Computed values

* SnBiSbTe4 (R3m): rev-vdW-DF2 (remark: doubtful: the gap is so narrow that the bands may be inverted) electron effective mass 0.11 m_e
* InAl5N6 (C2/m): BLYP (remark: doubtful) electron effective mass 0.37 m_e
* LiPSe2 (Cc): r²SCAN electron effective mass 0.40 m_e
* BN (Fmm2), isolated sheet, 1 monolayer: non-SCC DFTB+LJ (tight binding) electron effective mass 0.53 m_e
* BiTeI (P3m1): r2SCAN+D3(BJ) electron effective mass 0.34 m_e
* BaCaMo2O8 (I-4): PBEsol (remark: doubtful) electron effective mass 2.27 m_e
* In2TeSe (Cm), sheet, 2 layers: rev-vdW-DF2 electron effective mass 0.14 m_e
* AlInGa4P4As2 (Cm): PBE electron effective mass 0.10 m_e
* PtS2 (P-3m1), isolated sheet, 3-layer slab: LDA electron effective mass 0.36 m_e
* Pb6S3Se2Te (C2/m): PBE (remark: doubtful) electron effective mass 0.12 m_e
* Al6PAs5 (Pm): PBEsol electron effective mass 0.31 m_e
* MgZnGe2O6 (R3): PBE electron effective mass 0.27 m_e
* ordered In0.5Ga0.5Se (R3m): LDA (remark: doubtful: the gap is so narrow that the bands may be inverted) electron effective mass 0.05 m_e
* BiSb3Se3Te3 (Cm), isolated sheet, 1 monolayer: PBE+D3(BJ) electron effective mass 0.11 m_e
* HfZr2TiS6O2 (C2): WC electron effective mass 0.38 m_e
* ordered MoS0.25Se1.75 (Cm), isolated sheet, 2-layer slab: PBEsol electron effective mass 0.56 m_e
* ScAlO3 (R-3): r²SCAN electron effective mass 2.62 m_e
* BaCu2O2 (I4_1/amd): TPSS electron effective mass 0.35 m_e
* BiSbSeTe2 (R3m), sheet, 1 layer: PBE+D3(BJ) electron effective mass 0.10 m_e
* Cd2Zn6SeS5Te2 (Cmm2): PBE+D3(BJ) electron effective mass 0.12 m_e
* CaCdSi2O6 (C2/c): PW91 electron effective mass 0.43 m_e
* HfSiO4 (Pmmm): LAK electron effective mass 0.55 m_e
* HfZrTiGeO8 (I-4): PBE electron effective mass 2.61 m_e
* AsPTe3 (C2/m): r2SCAN+D3(BJ) electron effective mass 0.13 m_e